Formula & Space group & System & Functional & Remark & Result \\
\hline
(101) Ta5RhPt4 surface & P4/mmm, #123 & 11.1 Å thick layer & DFT (r2SCAN) & - & DOS near EF (about ±0.2 eV) 0.819 states/eV per atom \\
Fe3CoPt2Ni6 & Pm & - & r2SCAN+rVV10 & - & DOS near EF (about ±0.4 eV) 0.791 states/eV per atom; electron spin polarization in an energy window around EF -60.36 %; maximum local spin moment 3.138 μ_B \\
Fe8N & - & (101) film, about 8 Å thick, with Co for the outermost Fe & hybrid DFT (HSE06) & doubtful & E_vac − EF 4.42 eV \\
KCrS2O8 & P-3 & Se substituting for S, 1 in 6 & HISS & - & calculated largest gap near EF 6.169 eV; calculated energy gap between occupied and unoccupied states 6.169 eV; total magnetic moment per cell 9 μ_B; maximum local spin moment 2.609 μ_B \\
(10-10) ZrNb2CN2 surface & P-3m1, #164 & 10.9 Å thick layer & r2SCAN+SOC & doubtful: it includes the strain energy of another functional's geometry & surface energy per unit area 2.31 J/m^2 \\
Ti12AgIn3 & P4/mmm, #123 & lead substitutional on indium (site 2 of 2), on 1 of 6 sublattice sites & SOGGA11 & - & DOS near EF (about ±0.4 eV) 1.401 states/eV per atom \\
(001) Au3Ag4Sn2 surface & C2/m, #12 & 16.7 Å thick layer & DFT (PBEsol) & - & surface energy per unit area 1.07 J/m^2 \\
SrMg2Ti2O7 & Cm, #8 & - & DFT (r2SCAN) & - & volume per atom 11.3 Å^3/atom \\